Calculations on the H2* + Cl* → HCl* + H* step on the Si-terminated (111) facet of NiSi2 with RPBE//rev-vdW-DF2 yield a barrier height from the separately adsorbed reactants of 1.30 eV. With PBEsol, we obtain for polar orthorhombic (Pca21) ZrO2 with Y on 6.25% of the cation sites and compensating vacancies on 1.56% of the O sites ((001) film at -3% biaxial strain, one quasi-random Zr30Y2O63 cell, uniform polarization reversal with the polar and spacer layers swapping roles) (remark: not checked against measurements) a polarization switching barrier of 36.0 meV per formula unit, an end-point energy difference of the switching path (final minus initial) at fixed dopant arrangement of 24.3 meV per formula unit and a switched charge density along c divided by two (Ps) of 56.2 μC/cm2. With scalar-relativistic Hartree-Fock, we obtain for an isolated neutral Si–Pt atom pair (lowest state identified, spin-unrestricted SCF) (remark: unlike r2SCAN's) an excess of α over β electrons at an interatomic distance of 1.2 Å of 2. Calculations on TiO2 (rutile) ((100) film strained 25% of the way to the lattice of RuO2, space group Pnnm, the ideal rutile cell's axes) with PBEsol on r2SCAN+rVV10 geometries (remark: not checked against measurements; its symmetry isn't settled) yield a mean Z*aa(Ti) of 6.40 e, an average Born effective charge of Ti along the b axis of 6.36 e, a mean Born effective charge Z*cc of Ti of 7.63 e, a mean Z*aa(O) of -3.20 e, an average Born effective charge of O along the b axis of -3.18 e and a mean Born effective charge Z*cc of O of -3.82 e. Calculations on a copper dopant on a gallium site in β-Ga2O3 (lowest-energy configuration for each charge state) with HSE06 (remark: the supercell may bias an open shell's anisotropy; not checked against measurements) yield a hydrostatic strain-induced shift in formation energy for charge state q = +1 at ΔV/V = -1.5%, with EF at the valence band maximum of 15 meV, a hydrostatic strain-induced shift in formation energy for charge state q = +1 at ΔV/V = +1.5%, with EF at the valence band maximum of -17 meV, a formation enthalpy change of the defect in charge state +1 with -2% equibiaxial strain in the (001) plane, Fermi energy at the valence-band edge of 100 meV, a formation enthalpy change of the defect in charge state +1 with +2% equibiaxial strain in the (001) plane, Fermi energy at the valence-band edge of -50 meV, a ΔE^f (q = +1, EF = Ev, σ ∥ [100], ε = -1%) of 34 meV and a ΔE^f (q = +1, EF = Ev, σ ∥ [100], ε = +1%) of -35 meV. Calculations on fluorinated α-Al2O3(0001) (15.3 bridging F nm⁻²) after exchange of 2.9 O nm⁻² for 2 F apiece (A = 1.37 nm² per surface cell) with HSE06//r2SCAN+rVV10 (remark: a rebuilt layer, which a real surface needn't reach) yield a slab VBM vs. vacuum of -10.68 eV and a slab EC relative to the vacuum level of -2.59 eV. With r2SCAN ΔSCF on r2SCAN+rVV10 geometries, we obtain for an N atom (bonded to 2 H and N, and to Ru of the surface; one of 2 alike) of intact adsorbed N2H4 on clean RuAl(110) surface (θ = 1.00 nm⁻²) (remark: its lab check passed, but had no case like this) a N 1s binding energy (referenced to the Fermi level, calibrated to one measured line) of 401.22 eV. Calculations on ZrI4 (C2/c) with r2SCAN+rVV10//rev-vdW-DF2 (remark: not checked against measurements; has imaginary modes) yield an enthalpy of formation at 298 K from solid Zr and I2 gas at 1 bar (harmonic approximation) of -1.370 eV atom⁻¹. Calculations on W on an interstitial site at the Shockley partial with a 30° angle between Burgers vector and dislocation line in Si (Fd-3m) (Burgers vector 1/6⟨112⟩, line along ⟨110⟩, glide plane (111), core structure: glide set, with its core atoms paired along the line, one defect per 15.4 Å of line) with r²SCAN yield a nearest-neighbor distance of W at the dislocation core, charge state 0 of 2.38 Å, a net atomic charge of W at the dislocation core from Löwdin population analysis, charge state 0 of 0.07 e, a lowest-energy site to core center distance (q = 0) of 3.4 Å and an excess Voronoi volume of its most stable site in the clean dislocation core, for charge state 0 of 2.2 %. With PBE0-D3(BJ)//ωB97X-D3(BJ), we obtain for Pt(CH2CHCH2)2 + Al(CH3)3 → Pt(CH2CHCH2)(CH3) + Al(CH2CHCH2)(CH3)2 (gas-phase ligand exchange) (remark: not checked against measurements; the saddle lies below the separated products) an enthalpy of the singlet transition state relative to the separated reactants at 298 K of 13.3 kJ mol⁻¹. With LAK on r2SCAN geometries, we obtain for an O atom (bonded to 1 In and 2 Ga at 1.81 to 2.07 Å) in a-In-Ga-O (cation ratio In:Ga = 1:5) (non-defective cell, melt-quench realization 2) (remark: such values missed their lab check; a learned potential made the glass) a ¹⁷O QCC (C_Q) of 4.95 MHz. Calculations on an F atom (bonded to W; F-W 1.87 Å) of intact adsorbed WF6 on bare, unpassivated NiSi(010) (space group No. 62, Pnma setting, b shortest) (θ = 0.89 nm⁻²) with PBEsol ΔSCF on r2SCAN+rVV10 geometries (remark: not checked against measurements; the thin slab distorts; the surface is metastable, as it has a lower form; partly dissociated, with a bond stretched by over 18%; at best metastable, as a reacted form is lower) yield a F 1s binding energy plus the adsorbate-free surface's work function minus the 1s binding energy of F bonded to W in gaseous WF6 of -4.33 eV. Calculations on an isolated pair of neutral Nb and Cd atoms (lowest electronic state found, relative to the separate atoms) with scalar-relativistic r2SCAN (remark: not checked against measurements) yield an interaction energy at a separation of 0.7 Å of 969.8 eV, an interaction energy at a separation of 0.8 Å of 571.5 eV, an interaction energy at a separation of 0.9 Å of 345.3 eV, an interaction energy at a separation of 1 Å of 216.4 eV, an interaction energy at a separation of 1.1 Å of 140.0 eV and an interaction energy at a separation of 1.2 Å of 92.81 eV. With r2SCAN+rVV10, we obtain for a surface Mo atom (bonded to O and 10 Mo, and to O and C of the adsorbate; 1.2 Å below the adsorbate-free surface's top heavy atom; one of 2 alike) beside intact adsorbed RuCpEt(CO)2 on Mo(110), with half a layer of O in threefold hollows (2×1) (coverage 0.89 per nm²) a bond distance R(Mo–O) of 2.07 Å, a minimum Mo–Mo bond length of 2.61 Å, a maximum bond distance r_max(Mo–Mo) of 3.27 Å, a r(Mo_surf–O_ads) of 2.18 Å and a r(Mo_surf–C_ads) of 2.34 Å. Calculations on the gas-phase reaction Y(OiPr)3 + H2O → Y(OH)(OiPr)2 + iPrOH with ωB97M(2)//PBE0-D3(BJ) (remark: not checked against measurements; the saddle lies below the separated products; the reactants first form a complex; the barrier from the reactants' complex may be much higher) yield a one-step barrier height in enthalpy at 298 K with respect to the free reactants of -79.2 kJ mol⁻¹. Calculations on C on As's site next to a vacancy of As in zinc-blende GaAs (F-43m) (in its lowest form at each charge) with HSE06 yield a P_min (q = 0), lowest principal value of the elastic dipole tensor Pij (P > 0 for expansion) of -23.8 eV, a second-largest principal component of the elastic dipole tensor for charge state 0 (positive if the defect expands the lattice) of -13.9 eV and a maximum eigenvalue of the elastic dipole tensor Pij for q = 0 (positive = expansive) of -9.9 eV.